DFT results

SCAN+rVV10 run on MoBaSbO₆ (space group P312), neutral oxygen self-interstitial, 27 atoms per supercell, pure elements as reference (remark: doubtful: it includes the strain energy of another functional's geometry) finished: energy of formation = -0.95 eV
MS-B86bl run on WNbGe₂Si₂ (space group P4mm), neutral vacant silicon site (next to 1 Ge, 1 Nb, 4 Si and 4 W), 24 atoms per supercell, pure elements as reference (remark: doubtful: it includes the strain energy of another functional's geometry) finished: energy of formation = 3.17 eV
GGA-PBEsol run on ZnN₂H₄Te (space group P2₁), neutral vacant hydrogen site (site 3 of 4), 32 atoms per supercell, pure elements as reference finished: energy of formation = 1.90 eV
MACE-MPA-0 (machine-learned potential) run on AlPd₆Ba₂B (space group C2/m), neutral hydrogen interstitial, 30 atoms per supercell, pure elements as reference finished: energy of formation = -0.06 eV
GGA-PBEsol run on HgCd₇Se₇Te (space group P3m1), neutral hydrogen interstitial, 48 atoms per supercell, pure elements as reference (remark: doubtful) finished: energy of formation = 1.50 eV
MACE-MPA-0+D3(BJ) (machine-learned potential) run on MgCdZn2O4 (space group R3m), neutral Cd-on-Mg antisite, 32-atom cell, from the pure elements finished: energy of formation = 3.48 eV
PET-OMat-S (machine-learned potential) run on Rh₆BSn₄ (space group P6₃/mmc), neutral vacant rhodium site, 44 atoms per supercell, pure elements as reference finished: energy of formation = 1.13 eV
r²SCAN run on Al₂CuAgTi₂ (space group Amm2), neutral silver-on-titanium antisite defect (next to 3 Ag, 5 Al, 4 Cu and 4 Ti), 36 atoms per supercell, pure elements as reference finished: energy of formation = 0.97 eV
GGA-PBEsol run on Sn₃Cu₂Au (space group R-3c), neutral vacant copper site, 24 atoms per supercell, pure elements as reference finished: energy of formation = 0.38 eV
HSE06 run on YSc3Cu4 (space group P4/mmm), neutral Y-on-Sc antisite (site 1 of 3), 32-atom cell, from the pure elements (remark: doubtful: it includes the strain energy of another functional's geometry) finished: energy of formation = 0.32 eV
r²SCAN run on CoHfSr₄O₈ (space group Cmmm), neutral vacant oxygen site (next to 1 Hf), 28 atoms per supercell, pure elements as reference (remark: doubtful) finished: energy of formation = 4.91 eV
vdW-DF-cx run on AlIn₃Ag₄Sr₂ (space group P-4m2), neutral indium-on-silver antisite defect (site 1 of 3), 30 atoms per supercell, pure elements as reference (remark: doubtful: it includes the strain energy of another functional's geometry) finished: energy of formation = -0.35 eV
HSE06 run on Ga₂Zn₃Si₃N₈ (space group Cmm2), neutral vacant nitrogen site (next to 1 Ga and 3 Si), 32 atoms per supercell, pure elements as reference (remark: doubtful: it includes the strain energy of another functional's geometry) finished: energy of formation = 5.52 eV
PET-MAD-S 1.6 (machine-learned potential) run on AlGaIrCa (space group R3m), neutral vacant aluminum site, 52 atoms per supercell, pure elements as reference finished: energy of formation = 2.11 eV
LDA run on GaNi₃Ca₂Ge₄ (space group P-4m2), neutral nickel-on-germanium antisite defect (site 2 of 3), 30 atoms per supercell, pure elements as reference (remark: doubtful: it includes the strain energy of another functional's geometry) finished: energy of formation = 0.85 eV
BEEF-vdW run on YFBr₂, neutral vacant bromine site in a sheet, 36 atoms per supercell, pure elements as reference (remark: doubtful: it includes the strain energy of another functional's geometry) finished: energy of formation = 4.08 eV
HSE06+D3(BJ) run on AsS (space group P212121), neutral S interstitial, 32-atom cell, As-rich (remark: doubtful: it includes the strain energy of another functional's geometry) finished: energy of formation = -0.25 eV
GGA-PBEsol run on Ti2Cr2CN3 (space group R-3m), neutral C-on-N antisite (next to 6 Ti), 32-atom cell, from the pure elements finished: energy of formation = 1.85 eV
r²SCAN+SOC run on Sc7Ga3N2 (space group Cmmm), neutral Ga-on-N antisite, 24-atom cell, from the pure elements (remark: doubtful: it includes the strain energy of another functional's geometry) finished: energy of formation = 6.26 eV
GGA-PBEsol run on AlMn₄Ge (space group Pmc2₁), neutral germanium-on-manganese antisite defect (next to 3 Al, 2 Ge and 7 Mn), 24 atoms per supercell, pure elements as reference finished: energy of formation = 0.39 eV
rMS-RPBEl run on Rb4TlF5 (space group I4), neutral Tl vacancy, 40-atom cell, from the pure elements (remark: doubtful: it includes the strain energy of another functional's geometry) finished: energy of formation = 1.64 eV
PET-OMAD-S (machine-learned potential) run on In₂KClBr₂ (space group I4/mmm), neutral vacant bromine site, 30 atoms per supercell, pure elements as reference finished: energy of formation = 2.40 eV
GGA-PBEsol run on WTiK₂N₄ (space group I-4), neutral vacant titanium site, 40 atoms per supercell, pure elements as reference finished: energy of formation = 11.89 eV
HSE06 run on Al₂Ga₆P₃As₅ (space group Pm), neutral arsenic-on-aluminum antisite defect (site 2 of 2), 32 atoms per supercell, pure elements as reference (remark: doubtful: it includes the strain energy of another functional's geometry) finished: energy of formation = 2.96 eV
vdW-DF3-opt2 run on VRh2Pt (space group Ama2), neutral Rh vacancy (next to 4 Pt, 4 Rh and 4 V), 32-atom cell, from the pure elements (remark: doubtful: it includes the strain energy of another functional's geometry) finished: energy of formation = 2.08 eV
OFR2 run on Mg2RuPt9 (space group P4/mmm), neutral Mg vacancy, 24-atom cell, from the pure elements (remark: doubtful: it includes the strain energy of another functional's geometry) finished: energy of formation = 3.26 eV
MACE-MPA-0 (machine-learned potential) run on BiAg₄Sb (space group F-43m), neutral silver-on-antimony antisite defect, 48 atoms per supercell, pure elements as reference finished: energy of formation = -0.09 eV
PBEsol+D3 run on In₂Ba₂O₅ (space group C2/c), neutral vacant barium site (site 2 of 2), 36 atoms per supercell, pure elements as reference (remark: doubtful: it includes the strain energy of another functional's geometry) finished: energy of formation = 9.16 eV
r²SCAN-L run on IrLaSbO₆ (space group P312), neutral vacant oxygen site, 27 atoms per supercell, pure elements as reference (remark: doubtful: it includes the strain energy of another functional's geometry) finished: energy of formation = 3.18 eV
GGA-PBEsol run on Ni6GaAl5 (space group Cmmm), neutral Al vacancy (site 2 of 3), 36-atom cell, from the pure elements finished: energy of formation = 2.59 eV
PET-MAD-S 1.6 (machine-learned potential) run on Ag₄Au₇Pd (space group P-1), neutral vacant gold site (site 2 of 4), 24 atoms per supercell, pure elements as reference finished: energy of formation = 0.83 eV
r²SCAN run on Ga₂B₃N₅ (space group Cm), neutral vacant nitrogen site (site 2 of 5), 30 atoms per supercell, pure elements as reference finished: energy of formation = 3.03 eV